Simulation summary

Li2C2H2N10·3H2O [P-1, no. 2] / r2SCAN+D4 / G-modulus: 12 GPa / tensile modulus: 32 GPa
MnCo5Ga4 [C2/m] / r2SCAN / G-modulus: 87 GPa / tensile modulus: 223 GPa
Ti6CN5 [C2/m, no. 12] / r2SCAN / G-modulus: 205 GPa / tensile modulus: 497 GPa
Zr2RuGa3 [P63/mmc] / r2SCAN / G-modulus: 88 GPa / tensile modulus: 221 GPa
KSbS2 [C2/c, no. 15] / r2SCAN / G-modulus: 9 GPa / tensile modulus: 24 GPa
Ni2BiS [I4/mmm, no. 139] / r2SCAN+rVV10 / G-modulus: 29 GPa / tensile modulus: 77 GPa
Ag2Ga2TeS3 [C2] / r2SCAN+rVV10 / G-modulus: 15 GPa / tensile modulus: 42 GPa
Mn5Co6Ga [Cmmm, no. 65] / r2SCAN / G-modulus: 121 GPa / tensile modulus: 303 GPa
Ag2SnTe2S [Cmc2_1, no. 36] / r2SCAN / G-modulus: 13 GPa / tensile modulus: 35 GPa
Hg2ZnTe2S [Cmc2_1, no. 36] / r2SCAN+rVV10 / G-modulus: 17 GPa / tensile modulus: 47 GPa
LiNi2Cu3 [R-3m, no. 166] / r2SCAN+rVV10 / G-modulus: 63 GPa / tensile modulus: 166 GPa
Mg2Pt6B [P4/mmm, no. 123] / r2SCAN / G-modulus: 58 GPa / tensile modulus: 160 GPa